First-principles data

## tungsten-doped Zn₂SnO₄ (P₄₁₂₂) with W substituting on 3.12% of Zn sites (7.7×10²⁰ cm⁻³), ordered array of neutral impurities, 6 nearest-neighbor O, pure host's r2SCAN lattice, local symmetry 2, spin-orbit coupling neglected
TASK on r2SCAN geometries results
remark: not checked against measurements
calculated mean energy of the majority-spin W d level in the gap (above the valence band edge): 2.57 eV
calculated bottom of the majority-spin W d level in the gap (above the valence band edge): 2.35 eV
calculated top of the majority-spin W d level in the gap (above the valence band edge): 2.71 eV
filling of the majority-spin W d level in the gap: 100 %
share on W of the majority-spin W d level in the gap: 78 %